| formula | space group | functional | result |
|---|---|---|---|
| tetragonal Br1 I5 K2 Mn1 | No. 107 | r2SCAN | wavenumber of the lowest-lying optical phonon at the Brillouin zone centre (negative if imaginary) -30.45 cm⁻¹ |
| SnGe | F-43m | PET-OMAD-S (machine-learned potential) | highest zone-center phonon frequency of the computed cell 227.1 cm⁻¹ |